r²SCAN+rVV10 predicts that F₂ adsorbed on OH-terminated amorphous HfO₂ (6.7 OH nm⁻²) (coverage 0.84 per nm², reacted: split into 2 × F (on Hf), 1 F-F bond opened) (remark: one small patch, and a learned potential made the glass) has a shortest bond from adsorbate F to surface Hf of 2.01 Å and a shortest hydrogen bond (O-H···F, from the surface's H to the acceptor) of 1.52 Å.